Calculated properties

Ge–O scission by OH⁻(aq) in the GeF3-OSiH3 cluster representing the oxide of SiGe, extra explicit waters: 3, etchant: 1 M, mechanism: associative by ωB97M-V/SMD//B3LYP-D4 (remark: this method missed its lab check; no saddle was found, so a constrained structure stands in for it) → electronic energy of the first transition state relative to the separated reactants (Ge-O forms and H transfer) -25.1 kJ/mol